According to r2SCAN, Sr₂Ca₂Mg₂P₂BiSb (space group No. 8) has a CBM effective mass of 0.34 m_e.
At the LAK level, SnCdTeO₆ (space group No. 149) (using the CdGeTeO₆ cell parameters) shows a theoretical energy gap of 2.95 eV.
According to PBEsol, AlTi₂HfB (space group No. 123) (using the HfTi₂InB cell parameters) (remark: without LO-TO splitting) has a highest Γ-point phonon frequency of 684 cm^-1.
At the PBEsol level, Zn₂CdTe₃ (space group No. 9) ((001) biaxial strain, ε∥ = +1.5%, ε⊥ = 0) (remark: doubtful) shows a ⟨ε∞⟩ of 9.241 and a directionally averaged long-wavelength refractive index of 3.040.
According to PBEsol, TlYGeBr₆ (space group No. 149) has a theoretical energy gap of 3.08 eV.
According to r2SCAN+SOC, TaLuGe₄ (space group No. 38) has an average volume per atom of 18.0 Å^3/atom.
According to vdW-DF2, CuW₂Ta₂ (space group No. 139) has an average volume per atom of 17.2 Å^3/atom.
At the r2SCAN level, MgSc₂Se₄ (magnesium scandium selenide) (space group No. 121) (using the MgAl₂Se₄ cell parameters) shows a lowest zone-center optical phonon frequency (negative if imaginary) of 51.31 cm^-1, a ⟨ε∞⟩ of 5.667, a directionally averaged long-wavelength refractive index of 2.381 and a double refraction (ne − no) of -0.036.
At the HISS level, AlInHg₂Br₄ (space group No. 8) shows a theoretical lowest direct bandgap of 1.601 eV.
According to HSE06, Na₄KBr₅ (space group No. 166) has a theoretical energy gap of 5.31 eV.
At the SevenNet-l3i5 (machine-learned potential) level, PtZr₆Sb₂ (space group No. 189) (+3.6% equibiaxial strain in (112̄0)) (remark: without LO-TO splitting) shows a highest Γ-point phonon frequency of 204 cm^-1.
According to r2SCAN, Ir₄TaMg₃ (space group No. 123) has a phonon resistivity ρph perpendicular to c at T = 300 K of 5.442 uOhm cm, a 300 K lattice-scattering resistivity along c of 3.230 uOhm cm, a λep of 0.115 and an electron mean free path at 300 K of 38.29 nm.
According to HSE06, YAu2Al (space group Fm-3m) has an average volume per atom of 19.6 Å^3/atom.
At the DD-r2SCANH+SOC level, Sn3Pb5O12 (space group P1) shows a theoretical lowest direct bandgap of 2.117 eV.
At the PBEsol level, Ga₃Ir₄Ge (space group No. 123) (remark: without LO-TO splitting) shows a highest Γ-point phonon frequency of 259 cm^-1.
According to HSE06, Sn₃Rh₃Zr₃Li₂Na (space group No. 44) (remark: without LO-TO splitting) has a highest Γ-point phonon frequency of 401 cm^-1.
According to TASK, Cs₂FCl (space group No. 166) has a CBM effective mass of 0.64 m_e.
At the WC level, BaTaNO2 (space group P4mm) shows a theoretical lowest direct bandgap of 0.964 eV.
At the r2SCAN level, BiRh₄Nb₄Sb₃ (space group No. 215) shows a magnetic moment per atom of 0.33 Bohr magnetons per atom.
According to HSE06, PtNiTa₁₀ (space group No. 12) has a heat of formation of -0.14 eV/atom.
According to mBEEF, Ti3Mo3Ge2Si (space group P-62m) (-1% uniaxial strain along [0001]) has an average DOS within approximately ±0.2 eV of the Fermi level of 0.726 states/eV per atom, a strain-induced change in total energy of 1.138 meV/atom and a stress along the uniaxial loading direction (positive for tension) of -2.359 GPa.
At the PBEsol level, TaIrGa5 (space group P4/mmm) shows a heat of formation of -0.21 eV/atom.
At the PET-MAD-S 1.6 (machine-learned potential) level, Mg₂Cs₂AsSb (space group No. 99) shows a heat of formation of -0.78 eV/atom.
According to RPA@r2SCAN, Cu₂P (space group No. 225) has a heat of formation of -0.05 eV/atom.
According to MS0, IrLiRb₂O₆ (space group No. 225) has a CBM effective mass of 0.98 m_e.
At the SevenNet-0 (machine-learned potential) level, Ca₃Sr₃SiS₈ (space group No. 166) (remark: without LO-TO splitting) shows a highest Γ-point phonon frequency of 299 cm^-1.
At the PBEsol level, LaAcK₂S₄ (space group No. 10) shows a speed of sound (shear waves, polycrystal) of 2.356 km/s and a Debye temperature (elastic) of 253.0 K.
At the SCAN level, In₂Cu₄TiSc (space group No. 123) shows an average DOS within approximately ±0.2 eV of the Fermi level of 0.282 states/eV per atom.
According to HSE06, Mg3Cd2ZnO6 (space group Amm2) has a theoretical lowest direct bandgap of 2.760 eV and a reciprocal of the direction-averaged inverse hole effective mass of 2.037 m_e.
At the HSE06 level, HfCs₂Br₅I (space group No. 107) shows a theoretical energy gap of 3.82 eV.
According to PET-MAD-S 1.6 (machine-learned potential), CuTiGe (space group No. 189) (remark: without LO-TO splitting) has a highest Γ-point phonon frequency of 301 cm^-1.
At the EAM (force field) level, L12 Ni₃Ti (space group No. 221) shows a Voigt–Reuss–Hill shear modulus of 60.04 GPa, a Young's modulus E in the Hill approximation of 157.7 GPa, a C11 of 183.9 GPa, a C12 of 119.5 GPa, a C44 of 91.00 GPa and a Poisson's ratio (Voigt–Reuss–Hill average) of 0.314.